compound; symmetry; case; theory; result
orthorhombic Ge₃N₈Si₃; No. 44; -; vdW-DF-C09; "calculated widest gap near the Fermi level 1.912 eV; calculated gap between filled and empty levels 1.912 eV"
trigonal Al₄SSeTe₂; No. 156; zinc dopant on an aluminum site (site 2 of 4), 1 in 16; HSE06+D3(BJ); "calculated widest gap near the Fermi level 1.206 eV; calculated gap between filled and empty levels 0.000 eV"
rhombohedral BiSSbTe₂; No. 160; -; HSE06@PBE; "calculated widest gap near the Fermi level 0.335 eV; calculated gap between filled and empty levels 0.335 eV"
tetragonal O₂SbTl; No. 99; zinc dopant on a thallium site, under -2.25% of biaxial strain in the (001) plane (on the ordered crystal's own axes), 12.5% Zn; HSE06@PBE; "calculated widest gap near the Fermi level 1.187 eV; calculated gap between filled and empty levels 0.639 eV; net spin moment of the cell 1 μB; largest spin moment on one atom 0.168 μB"